DFT results

When PbZnSeTe (#156) (with the lattice vectors of CdZnSeTe) is calculated with PET-OMat-S (machine-learned potential) (remark: without LO-TO splitting), the highest Γ-point phonon frequency is 230 cm⁻¹.
When SrAgSi3 (I4mm) is calculated with PBEsol, the calculated density is 4.835 g/cc, the average nearest-neighbor distance is 2.661 Å, the length of lattice vector a is 4.358 Å, the length of lattice vector c is 10.12 Å and the ⟨d_NN⟩ (Ag site, 5-fold coordination) is 2.538 Å.